Computed values

We ran DFT-HSE06 on BaCuSi2O6 in Pc and found that its calculated electronic band gap is 4.24 eV. We ran DFT-r2SCAN on monoclinic CsCu$_6$O$_8$ in C2/m (remark: the magnetic order is undecided) and found that its magnetic moment is 0.07 μ_B/atom. We ran DFT-r2SCAN on the (001) surface plane of tetragonal PrNiB in P4/nmm (non-spin-polarized) and found that its work function is 3.13 eV. When monoclinic Ni$_6$V$_2$O$_9$ in C2/m is calculated with DFT-HSE06, the mean atomic volume is 9.7 A^3/atom. We ran the study of doping limits (r2SCAN+rVV10, against HSE06's band edges) on cubic KLi$_2$Sb in Fm$\bar{3}$m and found that its E$_{pin}$(p-type) − E$_{VBM}$ is -0.64 eV and its n-type doping limit below the CBM is 1.40 eV. When rhombohedral Ti$_{11}$H$_4$ in R$\bar{3}$m (non-spin-polarized) is calculated with DFT-r2SCAN, the formation energy is -0.18 eV per atom. We ran DFT-PBEsol on Ti3Al7 in C2/m and found that its formation energy is -0.40 eV per atom. When MgNi2F6 in P-31m is calculated with r2SCAN+U+rVV10 (remark: the magnetic order is undecided), the magnetic moment is 0.00 μ_B/atom. We ran r2SCAN+U+rVV10 on the (010) surface plane of triclinic Ni(BF$_4$)F in P$\bar{1}$ and found that its surface energy per unit area is 0.39 J m-2. We ran DFT-r2SCAN on trigonal ScZrBS$_2$ in P3m1 and found that its magnetic moment is 0.00 μ_B/atom. When tetragonal Rb$_8$Hg$_4$InVSi$_2$Te$_{16}$ in P$\bar{4}$2m is calculated with r2SCAN+rVV10, the formation energy is -0.68 eV per atom. When tetragonal ScTaO$_4$ in P$\bar{4}$2$_1$m is calculated with DFT-r2SCAN, the magnetic moment is 0.00 μ_B/atom. We ran r2SCAN+rVV10 on AgTaMo2S6 in Cmcm and found that its crystal density is 5.87 g/cm3 and its cohesive energy of the solid is 5.14 eV per atom. When orthorhombic K$_2$Zn$_{13}$Te$_{14}$ in Cmm2 is calculated with r2SCAN+rVV10, the crystal density is 5.33 g/cm3, the energy above the lowest-energy combination of other phases is 63 meV atom⁻¹, the cohesive energy of the solid is 2.58 eV per atom and the electronic density of states at the Fermi level N(E$_F$) is 0.11 per eV per atom. We ran DFT-r2SCAN on trigonal NiPt in P$\bar{3}$m1 and found that its crystal density is 15.77 g/cm3, its energy above the lowest-energy combination of other phases is 23 meV atom⁻¹, its cohesive energy of the solid is 5.28 eV per atom and its electronic density of states at the Fermi level N(E$_F$) is 0.59 per eV per atom. In the lab, Ba2In2Si3O10S (orthorhombic) shows a band gap of 4.64 eV. We ran DFT-HSE06 on orthorhombic Ba$_2$In$_2$Si$_3$O$_{10}$S in Pca2$_1$ and found that its calculated smallest valence-to-conduction band separation at the same k-point is 4.49 eV and its calculated band gap with SOC is 4.43 eV. When cubic LiSiB in F$\bar{4}$3m is calculated with DFT-HSE06, the calculated smallest valence-to-conduction band separation at the same k-point is 3.13 eV. When triclinic Mg$_7$RuMo$_{16}$O$_{56}$ in P1 is calculated with DFT-HSE06, the formation energy is -2.10 eV per atom. When triclinic CsSe$_3$S$_3$ in P$\bar{1}$ is calculated with r2SCAN+rVV10, the mean atomic volume is 30.6 A^3/atom. We ran DFT-PBEsol on the (0001) surface plane of rhombohedral LaThB$_4$C$_2$ in R$\bar{3}$m and found that its surface energy per unit area is 1.48 J m-2. When trigonal YAgF$_4$ in P3 is calculated with derived from HSE06, and from the study of self-trapping (r2SCAN, with the carrier's self-interaction removed), with any spin-orbit correction, the calculated bandgap with any SOC correction, minus the depth of the hole polaron level is 1.60 eV. When orthorhombic Pd$_3$Sn$_2$Ge in Pnma is calculated with DFT-r2SCAN, the formation energy is -0.47 eV per atom. When the (100) surface of Cs4ZnSe3 in P213 is calculated with r2SCAN+rVV10, the surface energy per unit area is 0.32 J m-2. We ran r2SCAN+rVV10 on cubic Cs$_3$SbO$_3$ in P2$_1$3 and found that its formation energy is -1.71 eV per atom. We ran DFT-r2SCAN on trigonal CsLuSc$_2$Zr$_2$N$_6$ in P$\bar{3}$m1 and found that its magnetic moment is 0.00 μ_B/atom. When tetragonal MgSb$_2$O$_4$ in P4$_2$/mbc is calculated with DFT-r2SCAN, the formation energy is -1.91 eV per atom. We ran DFT-r2SCAN on the (02$\bar{2}$1) surface plane of double perovskite La$_2$MgGeO$_6$ and found that its surface energy per unit area is 1.45 J m-2. We ran DFT-r2SCAN on tetragonal V$_3$O$_7$ in I4/mmm and found that its mean atomic volume is 11.6 A^3/atom. When the (10$\bar{1}$) surface plane of monoclinic Y$_2$AlSi in P2$_1$/m is calculated with DFT-r2SCAN, the work function is 2.60 eV. We ran DFT-r2SCAN on the (0001) surface plane of rhombohedral La$_2$Ni$_2$S in R$\bar{3}$m and found that its work function is 4.32 eV. We ran DFT-HSE06 on tetragonal ordered Mg$_{0.25}$Cd$_{0.5}$Zn$_{0.25}$Te in I$\bar{4}$2m and found that its calculated electronic band gap is 2.14 eV. When the (010) surface plane of monoclinic MnIn$_{22}$SiAs$_8$Se$_{24}$ in Cm is calculated with r2SCAN+rVV10 (remark: perhaps lowered by a distortion), the surface energy per unit area is 0.56 J m-2.